r²SCAN run on Sc₄GeSe₃ in I4/mmm, no. 139 finished: lowest principal value of ρ_e-ph at 300 K from r2SCAN with any correction for spin-orbit interaction = 22.13 μΩ cm
r²SCAN run on VCoB₃ in Cmcm, no. 63 finished: magnetization M = 0.0 μ_B/atom
Boltzmann equation in r2SCAN+U run on NiSb₂O₆ in P4₂/mnm, no. 136 (remark: without scattering by spins) finished: lattice thermal conductivity anisotropy κ_max/κ_min at 300 K (r2SCAN+U, BTE) = 1.20, lowest directional κ_L at 300 K (r2SCAN+U, phonon BTE) = 28.19 W/(m K), isotropically averaged lattice contribution to the thermal conductivity at 300 K (DFT+U, r2SCAN functional) = 30.04 W/(m K)
GGA-PBEsol run on ZnBeTe₂ in P4̄m2, no. 115, temperature: 300 finished: maximum directional κ_lat at T = 300 K from the phonon BTE with PBEsol force constants = 22.59 W/(m K), PBEsol-BTE mean phonon thermal conductivity at 300 K neglecting phonon-isotope scattering = 22.93 W/(m K), four-phonon scattering fraction for heat-carrying phonons at 300 K (BTE, PBEsol) = 12.9 %, Λ_50 (PBEsol phonon BTE, 300 K) = 158.7 nm, a-axis lattice thermal conductivity at 300 K (BTE, PBEsol) = 22.59 W/(m K), BTE-calculated LTC parallel to the b axis at 300 K using the PBEsol functional = 22.59 W/(m K)